DFT results

## a shorted capacitor of polar (Pca21) Hf0.5Zr0.5O2 (001) between O-ended IrO2(100) electrodes, 6 cation planes thick, ordered alloy, rutile IrO2 strained to fit the film, abrupt single-domain model, polarization counted from cubic fluorite, polarity named as it started
r²SCAN+rVV10 results
remark: not checked against measurements
average out-of-plane polar displacement of cations relative to anions in the bulk: 0.29 angstrom

## slab of hexagonal wurtzite Zn0.67Mg0.33O(0001) in contact on both sides with the B-terminated surface of short-circuited TiB2(0001) electrodes, 8 cation planes thick, ordered alloy with zigzag chains of the rarer cation, AlB2-type TiB2 strained to fit the film, abrupt single-domain model
r²SCAN+rVV10 results
remark: not checked against measurements
average out-of-plane polar displacement of cations relative to anions in the bulk: 0.61 angstrom